DFT results

w-AlN, pair made of Y incorporated on the Al sublattice and a vacant Al site (Y<sub>Al</sub>–Vac<sub>Al</sub>), charge state -3 by DFT (r2SCAN) => Bader charge of one N atom 1.9 Å from the defect center (lower value of the 2 types at that distance) -2.31 e, net Bader charge of one nitrogen atom located 1.9 Å from the center of the defect, for the higher-valued of 2 kinds of site there -2.23 e, q<sub>Bader</sub>(Al) averaged over 2 atoms 2.8 Å from the defect center 2.39 e, q<sub>Bader</sub>(N) averaged over 2 atoms 2.8 Å from the defect center -2.29 e, Bader partial charge q on one aluminum atom lying 2.9 Å from the defect center 2.39 e, Bader partial charge q on one nitrogen atom lying 2.9 Å from the defect center -2.33 e
Ru(0001) with one hcp-bound O atom per four top-layer Ru atoms (2×2 periodicity), N atom (bonded to H, C and Si; donating an H bond to O; one of 2 alike) of intact adsorbed SiH2(NHtBu)2, coverage = 0.57/nm2 by r2SCAN on r2SCAN+rVV10 geometries (remark: at best metastable, as a reacted form is lower) => Bader atomic charge q(N) in the electronic ground state -1.62 e, N Bader charge (core-hole state, incl. hole charge) -1.45 e, Bader electron gain ΔN of the adsorbate in response to core ionization (overestimates the transferred charge) 0.35
clean TiN(100), N atom (in C3H10NSi; bonded to H and Si, and to Ti of the surface) of the adsorbed product of the step SiMe3(NHSiMe3) → SiMe3* + NHSiMe3*, coverage = 0.86/nm2 by r2SCAN on r2SCAN+rVV10 geometries (remark: the program warned about the relaxation's electronic state; the product may have lower forms) => Bader atomic charge q(N) in the electronic ground state -1.73 e
α-GaN, pair made of Zn incorporated on the Ga sublattice and an interstitial Be atom (Zn<sub>Ga</sub>–Be<sub>i</sub>), charge state +1 by DFT (r2SCAN) => q<sub>Bader</sub>(N) averaged over 2 atoms 1.6 Å from the defect center -1.84 e, Bader partial charge q on one nitrogen atom lying 2.5 Å from the defect center -1.59 e, Bader partial charge q on one nitrogen atom lying 2.7 Å from the defect center -1.59 e, Bader partial charge q on one nitrogen atom lying 2.8 Å from the defect center -1.82 e, q<sub>Bader</sub>(Ga) averaged over 2 atoms 2.8 Å from the defect center 1.58 e, q<sub>Bader</sub>(Ga) averaged over 2 atoms 2.9 Å from the defect center 1.60 e
amorphous HfO<sub>2</sub> with 6.7 F atoms/nm², N atom (bonded to 2 H and N, and to Hf of the surface; one of 2 alike) of intact adsorbed N2H4, coverage = 0.84/nm2 by r2SCAN on r2SCAN+rVV10 geometries (remark: one small patch, and a learned potential made the glass; the surface is metastable, as it has a lower form; a bond of the surface opens) => Bader atomic charge q(N) in the electronic ground state -0.84 e, N Bader charge (core-hole state, incl. hole charge) -0.96 e, Bader electron gain ΔN of the adsorbate in response to core ionization (overestimates the transferred charge) 0.20